Simulation summary

At the DFT-PBEsol level, the neutral V$_\text{Ti}$ defect (14-fold site) in Ti$_{2}$Ga [#194] (36-atom cell) shows an average outward displacement of the defect's nearest neighbors of -0.018 Å and a largest host-atom relaxation distance of 0.267 Å.
According to HSEsol, the (010) InSc$_{2}$BN$_{4}$ surface [#8] (5.2 Å film) (remark: doubtful: the cells may differ in a second way, such as a distortion that only some of them made, so their differences needn't come from the stated change) has a valence band maximum below the vacuum level of 4.57 eV.
According to PBE+D3(BJ), a freestanding sheet of NbWSe$_{4}$ [#8] (2 layers) has a vacuum work function of 5.41 eV.
According to DFT-PBE, the (10$\bar{1}$0) hexagonal lithium zinc antimonide surface (15.5 Å film) has a surface energy per unit area of 0.71 J m⁻².